Calculated properties

When Hf(NO3)4 adsorbed on a full inhibitor layer of acetic acid (bound by AcOH → C2H3O2* + ½ H2; 7.6 per nm²) on bare Ru(0001) (1.57 nm² cell) is calculated with transition-state theory on optB88-vdW//r²SCAN+rVV10 (remark: not checked against measurements; the adsorbed precursor is ionized, so this holds only at about one per cell; with estimated vibrations), the Arrhenius activation energy of molecular desorption (250 °C) is 0.96 eV, the log10 of the rate constant of molecular desorption in s⁻¹ (150 °C) is 6.2, the log10 of the rate constant of molecular desorption in s⁻¹ (250 °C) is 8.4 and the log10 of the rate constant of molecular desorption in s⁻¹ (350 °C) is 9.9.
When (cyclopentadienyl)tris(dimethylamido)hafnium adsorbed on a full inhibitor layer of pyrrole (bound by pyrrole + OH* → C4H4N* + H2O; 3.3 per nm²) on amorphous HfO2 surface with an OH density of 6.7 nm⁻² (1.19 nm² cell) is calculated with transition-state theory on rev-vdW-DF2//r²SCAN+rVV10 (remark: not checked against measurements; one patch of a glass that a learned potential made; with estimated vibrations), the Arrhenius activation energy of molecular desorption (250 °C) is 0.76 eV, the log10 of the rate constant of molecular desorption in s⁻¹ (150 °C) is 10.1, the log10 of the rate constant of molecular desorption in s⁻¹ (250 °C) is 11.8 and the log10 of the rate constant of molecular desorption in s⁻¹ (350 °C) is 13.0.
When tricarbonyl(trimethylenemethane)ruthenium adsorbed on a full inhibitor layer of (dimethylamino)trimethylsilane (bound by SiMe3(NMe2) + H* → SiC3H9* + C2H7N; 2.8 per nm²), less one molecule per cell, on amorphous SiO2 with 4.1 OH per nm² (1.45 nm² cell) is calculated with transition-state theory on ωB97M-V//r²SCAN+rVV10 (remark: not checked against measurements; one patch of a glass that a learned potential made; the slab has a lower form; with estimated vibrations), the Arrhenius activation energy of molecular desorption (250 °C) is 0.60 eV, the log10 of the rate constant of molecular desorption in s⁻¹ (150 °C) is 10.4, the log10 of the rate constant of molecular desorption in s⁻¹ (250 °C) is 11.8 and the log10 of the rate constant of molecular desorption in s⁻¹ (350 °C) is 12.7.
When MoF6 adsorbed on a full inhibitor layer of bis(dimethylamino)dimethylsilane (bound by SiMe2(NMe2)2 + H* → SiC4H12N* + C2H7N; 1.8 per nm²), less one molecule per cell, on amorphous Al2O3 surface with an OH density of 7.2 nm⁻² (1.11 nm² cell) is calculated with transition-state theory on optB88-vdW//r²SCAN+rVV10 (remark: not checked against measurements; one patch of a glass that a learned potential made; the slab has a lower form; with estimated vibrations), the Arrhenius activation energy of molecular desorption (400 °C) is 1.04 eV, the log10 of the rate constant of molecular desorption in s⁻¹ (250 °C) is 7.9, the log10 of the rate constant of molecular desorption in s⁻¹ (400 °C) is 10.2 and the log10 of the rate constant of molecular desorption in s⁻¹ (550 °C) is 11.6.
We ran transition-state theory on r²SCAN+rVV10 on trimethoxy(propyl)silane adsorbed on AlN(0001) with a mixed 3:1 NH2:NH3 termination, one group on every top Al atom (1.00 nm² cell) (remark: not checked against measurements; the polar slab has an unscreened field) and found that its Arrhenius activation energy of molecular desorption (250 °C) is 0.72 eV, its log10 of the prefactor of molecular desorption in s⁻¹ (250 °C) is 18.2, its log10 of the rate constant of molecular desorption in s⁻¹ (150 °C) is 9.6, its log10 of the rate constant of molecular desorption in s⁻¹ (250 °C) is 11.3, its log10 of the rate constant of molecular desorption in s⁻¹ (350 °C) is 12.4 and its log10 of the rate constant of molecular desorption in s⁻¹ (450 °C) is 13.1.
When bis(ethylcyclopentadienyl)ruthenium adsorbed on a full inhibitor layer of benzotriazole (bound by benzotriazole → C6H4N3* + ½ H2; 5.0 per nm²), less one molecule per cell, on clean TiN(100) (1.78 nm² cell) is calculated with transition-state theory on r²SCAN+rVV10 (remark: not checked against measurements; with estimated vibrations), the Arrhenius activation energy of molecular desorption (250 °C) is 0.57 eV, the log10 of the prefactor of molecular desorption in s⁻¹ (250 °C) is 18.2, the log10 of the rate constant of molecular desorption in s⁻¹ (150 °C) is 11.5 and the log10 of the rate constant of molecular desorption in s⁻¹ (250 °C) is 12.8.
When trichloro(cyclopentadienyl)hafnium adsorbed on a full inhibitor layer of acetic acid (bound by AcOH + NH2* → C2H3O2* + NH3; 4.3 per nm²) on amorphous Si3N4 surface with 4.3 NH2 nm⁻² and 4.3 NH nm⁻² (1.16 nm² cell) is calculated with transition-state theory on HSE06-D3(BJ)//r²SCAN+rVV10 (remark: not checked against measurements; one patch of a glass that a learned potential made; the slab has a lower form; with estimated vibrations), the Arrhenius activation energy of molecular desorption (250 °C) is 1.01 eV, the log10 of the rate constant of molecular desorption in s⁻¹ (150 °C) is 8.7, the log10 of the rate constant of molecular desorption in s⁻¹ (250 °C) is 11.0 and the log10 of the rate constant of molecular desorption in s⁻¹ (350 °C) is 12.5.
We ran transition-state theory on rev-vdW-DF2//r²SCAN+rVV10 on bis(cyclopentadienyl)dihydridomolybdenum adsorbed on amorphous WO3 slab with a surface OH density of 4.1 per nm², modeling the native oxide on tungsten (1.46 nm² cell) (remark: not checked against measurements; one patch of a glass that a learned potential made) and found that its Arrhenius activation energy of molecular desorption (250 °C) is 1.08 eV, its log10 of the rate constant of molecular desorption in s⁻¹ (150 °C) is 4.7, its log10 of the rate constant of molecular desorption in s⁻¹ (250 °C) is 7.2, its log10 of the rate constant of molecular desorption in s⁻¹ (350 °C) is 8.8 and its log10 of the rate constant of molecular desorption in s⁻¹ (450 °C) is 10.0.
When HfI4 adsorbed on hydroxylated monoclinic ZrO2 (-111) surface with a bridging OH density of 4.5 nm⁻² (1.33 nm² cell) is calculated with transition-state theory on r²SCAN+rVV10 (remark: not checked against measurements; includes a rearrangement of the surface), the Arrhenius activation energy of molecular desorption (250 °C) is 3.19 eV, the log10 of the prefactor of molecular desorption in s⁻¹ (250 °C) is 17.8, the log10 of the rate constant of molecular desorption in s⁻¹ (150 °C) is -20.2, the log10 of the rate constant of molecular desorption in s⁻¹ (250 °C) is -12.9, the log10 of the rate constant of molecular desorption in s⁻¹ (350 °C) is -8.0 and the log10 of the rate constant of molecular desorption in s⁻¹ (450 °C) is -4.4.
When tetrakis(dimethylamido)hafnium adsorbed on a full inhibitor layer of pyridine (bound by pyridine → C5H4N* + H*; 3.8 per nm²), less one molecule per cell, on bare C54-TiSi2(001) slab (1.57 nm² cell) is calculated with transition-state theory on optB88-vdW//r²SCAN+rVV10 (remark: not checked against measurements; the slab has a lower form; with estimated vibrations), the Arrhenius activation energy of molecular desorption (250 °C) is 1.05 eV, the log10 of the rate constant of molecular desorption in s⁻¹ (150 °C) is 6.5, the log10 of the rate constant of molecular desorption in s⁻¹ (250 °C) is 8.9 and the log10 of the rate constant of molecular desorption in s⁻¹ (350 °C) is 10.6.
We ran transition-state theory on optB88-vdW//r²SCAN+rVV10 on tetrakis(tert-butoxo)hafnium adsorbed on a full inhibitor layer of bis(dimethylamino)dimethylsilane (bound by SiMe2(NMe2)2 → SiC4H12N* + C2H6N*; 1.3 per nm²), less one molecule per cell, on clean (110) facet of W (1.48 nm² cell) (remark: not checked against measurements; crowded by its periodic images; with estimated vibrations) and found that its Arrhenius activation energy of molecular desorption (250 °C) is 1.21 eV, its log10 of the rate constant of molecular desorption in s⁻¹ (150 °C) is 9.8 and its log10 of the rate constant of molecular desorption in s⁻¹ (250 °C) is 12.5.
When thiophene adsorbed on bare Cu(111) (0.88 nm² cell) is calculated with transition-state theory on optB88-vdW//r²SCAN+rVV10 (remark: not checked against measurements), the Arrhenius activation energy of molecular desorption (250 °C) is 0.54 eV, the log10 of the rate constant of molecular desorption in s⁻¹ (150 °C) is 9.4, the log10 of the rate constant of molecular desorption in s⁻¹ (250 °C) is 10.6, the log10 of the rate constant of molecular desorption in s⁻¹ (350 °C) is 11.4 and the log10 of the rate constant of molecular desorption in s⁻¹ (450 °C) is 12.0.